Calculated properties

[rev-vdW-DF2] pristine Si(001)(2×1), band of the Si-H stretch of SiH bonded to three Si (one mode per cell) at the reacting site after the step SiH3Cl(g) → SiH2Cl* + H* (at the two atoms of one dimer (bare Si and bare Si)), 2.4 nm² surface cell (remark: the product may have lower forms): mean bond length ⟨r⟩ of the stretching bonds = 1.506 Å
[rev-vdW-DF2] α-cristobalite SiO2(101) with 4.9 single silanols per nm², band of the O-H stretch of hydrogen-bonded OH bonded to Si (one mode per cell) at the reacting site after the step O-H* + Hf(NEtMe)4 → O-Hf(NEtMe)3* + HNEtMe, 1.6 nm² cell (remark: the product may have lower forms): mean bond length ⟨r⟩ of the stretching bonds = 1.049 Å